Compound; Symmetry; Method; Result
SbNbS4; P-6m2, no. 187; rVV10; "density 4.350 g/cm³; mean distance to the nearest neighbour 2.607 Å; lattice constant a 3.502 Å; lattice constant c 12.32 Å; mean distance from the S site to its 3 nearest neighbours 2.607 Å"
PtTeSe; P3m1, no. 156; PBE+D3(BJ); "density 10.25 g/cm³; mean distance to the nearest neighbour 2.609 Å; lattice constant a 3.919 Å; lattice constant c 4.892 Å; mean distance from the Pt site to its 6 nearest neighbours 2.620 Å"